| compound | space group | functional | remark | energy relative to the P21/m order [meV/atom] |
|---|---|---|---|---|
| monoclinic ordered PtS₀.₅Se₁.₅ | No. 10 | PET-MAD-S 1.6 (machine-learned potential) | doubtful: it includes the strain energy of another functional's geometry | 2.184 |